crystal & symmetry & theory & D(E) averaged from about 0.4 eV below to about 0.4 eV above EF [states/eV per atom] \\
\hline
trigonal TiHf2C2N & P3m1 & r2SCAN+SOC & 0.204 \\